First-principles data

According to DFT-HSE06, a trigonal Cu5Ni(10-10) slab (P-3m1, no. 164) (film 6.5 angstroms in thickness) (remark: doubtful) has a work function Φ of 4.31 eV.
At the DFT-r2SCAN level, a lead-for-silicon substitution (Pb_Si) (site 3 of 3) in β′-Mg9Si5 (site fraction 1/10) shows a DOS within ~0.4 eV of E_F of 0.092 states/eV per atom.
According to SG4, the (10-10) surface of K2AlF6 (P-3m1) (9.7 Å film) (remark: doubtful: a missing or small moment may come from starting with too little spin, or none) has a DOS within ~0.2 eV of E_F of 1.500 states/eV per atom.
According to r²SCAN+D3(BJ), Bi substituting for Sn in HfSnS2Se2 (P-3m1) (1 in 4) (remark: doubtful) has a net spin magnetization integrated over the cell of 0.258 Bohr magnetons and a largest single-site spin moment (m_max) of 0.025 Bohr magnetons.
At the DFT-HSE06 level, a tetragonal Pd2LaMg2(100) slab (I4/mmm, no. 139) (film 6.2 angstroms in thickness) (remark: doubtful: it includes the strain energy of another functional's geometry) shows an E_surf of 0.97 J/m².
According to DFT-HSE06, a rhombohedral La4AsTe3(10-10) slab (R-3m, no. 166) (film 6.4 angstroms in thickness) has a DOS within ~0.2 eV of E_F of 0.515 states/eV per atom.
According to r²SCAN+rVV10, a neutral vacant iodine site (Vac_I) (site 1 of 2) in rhombohedral BiIn2NaI6 (R3, no. 146) (30 atoms/cell) has a computed largest gap near E_F of 1.094 eV and a computed highest occupied to lowest unoccupied eigenvalue gap of 1.094 eV.
According to PET-OMat-S (machine-learned potential), tetragonal Cs2GeBr4ClI (I4mm, no. 107) has a compression modulus of 7 GPa.
According to DFT-HSE06, W substituting for Nb in La3NbO7 (C2221) (1 in 4) has a computed largest gap near E_F of 2.907 eV, a computed highest occupied to lowest unoccupied eigenvalue gap of 1.398 eV, a net spin magnetization integrated over the cell of 1 Bohr magnetons and a largest single-site spin moment (m_max) of 0.507 Bohr magnetons. Measurements on undoped La3NbO7 (phase not stated) find a band gap of 3.9 eV (powder).
At the DFT-r2SCAN level, the (010) surface of HfNb2P (Cmcm) (14.7 Å film) shows a work function Φ of 3.75 eV.
At the DFT-r2SCAN level, an orthorhombic Zn3ScMg(001) slab (Cmcm, no. 63) (film 4.3 angstroms in thickness) shows a work function Φ of 4.01 eV.
According to DFT-r2SCAN, a neutral vacant vanadium site (Va_V) in hexagonal Pd4V3 (P6/mmm, no. 191) (28 atoms/cell) has a mean outward displacement of first-shell atoms from the defect site of -0.038 Å and a max. displacement of host atoms of 0.175 Å.
According to SevenNet-0 (machine-learned potential), a neutral vacant hydrogen site (Vac_H) in trigonal Cs3H2Br (P-3m1, no. 164) (24-atom supercell, elemental reference states) has an E_form of -0.38 eV.
At the DFT-PBEsol level, a tetragonal Ni2ScGe3(101) slab (I4/mmm, no. 139) (film 7.7 angstroms in thickness) shows a DOS within ~0.2 eV of E_F of 0.659 states/eV per atom.
At the OFR2 level, monoclinic ordered MoSe1.5Te0.5 (C2/m, no. 12) shows a hole eff. mass (directional harmonic avg.) of 1.338 mₑ.
At the r²SCAN+rVV10 level, a silicon-for-tellurium substitution (Si_Te) in stannite ZnCu2GeTe4 (site fraction 1/16) shows a ΔE_sub of 1.78 eV.